DFT results

| Crystal | Symmetry | Functional | Result |
|---|---|---|---|
| RbLi3Cd4F12 | Im-3 | r2SCAN shifted to the HSE06 gap | RI (long-wavelength limit) 1.50; electronic part of the relative permittivity (ε_el) 2.26; refractive index at 589 nm 1.51; Abbe value 72; optical absorption edge at 1 μm⁻¹ (direct transitions only) 6.75 eV; calculated absorption threshold measured from the band-gap energy 1.12 eV |
| KNaMnO2 | Cccm | DFT-HSE06 | calculated direct gap E_g^dir 2.68 eV |
| Sr2Au2Ga | C2/c | DFT-r2SCAN | unscreened Drude plasma energy 3.26 eV; lowest bare plasma energy over all polarisations 2.94 eV; lowest plasmon energy ħω_pl 9.03 eV; plasmonic quality factor −ε_1/ε_2 at 633 nm 0.84; total solar absorptance of an opaque surface 35 %; visible light transmittance of a 10 nm film 38 % |
| kiddcreekite Cu6SnWS8 | - | DFT-r2SCAN | Cu 3d PDOS per atom integrated over occupied states 9.7; DOS-weighted average of E − E_VBM over occupied Cu 3d states -2.32 eV; Sn 5s PDOS per atom integrated over occupied states 1.2; DOS-weighted average of E − E_VBM over occupied Sn 5s states -8.83 eV; Sn 5p PDOS per atom integrated over occupied states 2.0; W 5d PDOS per atom integrated over occupied states 4.9 |